DFT results

We ran r2SCAN+rVV10 on Zr₂AsSe₆ (space group No. 12) and found that its wavelength of the dip in R(λ) is 580 nm and its reflectivity at the dip is 32 %.

When Ac₂SnCl₂ (space group No. 164) is calculated with r2SCAN+rVV10, the electron effective mass is 0.40 m0.

We ran r2SCAN+rVV10 on AgScSn₂Te₄ (space group No. 10) and found that its Pugh ratio (K/G) is 2.11, its compressional wave velocity is 3.66 km/s, its shear sound velocity is 1.98 km/s, its average acoustic velocity is 2.21 km/s, its Debye temperature is 214 K and its minimum phonon thermal conductivity is 0.45 W/m-K.

When monoclinic Cu₂SiS₃ is calculated with DFT-r2SCAN, the single-crystal elastic constant C11 is 152 GPa, the single-crystal elastic constant C12 is 60.2 GPa, the single-crystal elastic constant C13 is 51.9 GPa, the single-crystal elastic constant C22 is 157 GPa, the single-crystal elastic constant C23 is 53.7 GPa and the single-crystal elastic constant C33 is 156 GPa.